Simulation summary

r²SCAN+rVV10 with HSE06 band edges run on F-43m ZnS(110) on P2/c GdTaO4(010) (remark: 4f levels left out) finished: ΔE_v (ZnS relative to GdTaO4) = 2.36 eV, ΔE_c (ZnS relative to GdTaO4) = 0.158 eV
r²SCAN+rVV10 run on film of Fm-3m CoSi2 (110) on Fm-3m MgO (100) (remark: this method failed a lab check: work of separation) finished: work of separation W_sep = 0.691 J m⁻²
r²SCAN+rVV10 run on film of Fm-3m Pt (110) on P4_12_12 Ti5Si4 (001), coincidence cell 2 finished: work of separation W_sep = 5.89 J m⁻², minimum interfacial distance = 2.28 Å, contact potential across the interface = 1.39 eV
r²SCAN+rVV10 with HSE06 band edges run on Fm-3m ScSe (100) on Fm-3m K2S (111) (remark: this method failed a lab check: a barrier's change between two metals on one substrate) finished: n-type Schottky barrier height = 2.31 eV, p-type Schottky barrier height = 1.05 eV
r2SCAN meta-GGA run on Zn2BeP2 [No. 141] finished: G = 46 GPa, tensile modulus = 116 GPa
r2SCAN meta-GGA run on ZrO2 covered by AlV (remark: a learned potential made the glass) finished: work function of the metal surface exposed by separating the interface = 4.12 eV, work per unit area to separate the interface without relaxation = 2.27 J m⁻²
r²SCAN+rVV10 run on η-Mn3N2 [I4/mmm] finished: magnetic moment per atom = 0.00 μ_B/atom
r²SCAN+rVV10 run on F-43m GaSb(110) on Immm Rb2PtS2(011), fit 2 finished: work of separation W_sep = 0.244 J m⁻², minimum interfacial distance = 3.56 Å, interface dipole potential = 1.29 eV
r²SCAN+rVV10 run on film of Im-3m Fe (100) on Fm-3m Co2FeAl (100), coincidence cell 3 finished: minimum interfacial distance = 2.49 Å
r²SCAN+rVV10 with HSE06 band edges run on P-3m1 SrMg2N2 (0001)/C2/m As2Te3 (001) heterojunction finished: ΔE_v (SrMg2N2 relative to As2Te3) = 0.0757 eV, ΔE_c (SrMg2N2 relative to As2Te3) = 2.36 eV
r²SCAN+rVV10 run on film of Pnma MoO3 (100) on Fm-3m PbSe (110) finished: work of separation W_sep = 0.419 J m⁻², minimum interfacial distance = 2.71 Å, interface dipole potential = 2.17 eV
r²SCAN+rVV10 run on film of Pnma GeS (001) on Fm-3m SrO (100) finished: work of separation W_sep = 0.812 J m⁻², minimum interfacial distance = 1.87 Å, interface dipole potential = 2.02 eV
r²SCAN+rVV10 with HSE06 band edges run on 1L-BiOBr/1L-WSi2N4 finished: ΔE_c (BiOBr relative to WSi2N4) = -1.93 eV
r2SCAN meta-GGA run on InHf3 [No. 221] finished: average volume per atom = 21.5 Å3/atom
r²SCAN+rVV10 run on Fm-3m Au(111) on F-43m InAs(111)A (remark: this method failed a lab check: work of separation) finished: work of separation W_sep = 1.37 J m⁻²
r²SCAN+rVV10 run on CuSi2N3 [Cmc21] finished: magnetic moment per atom = 0.00 μ_B/atom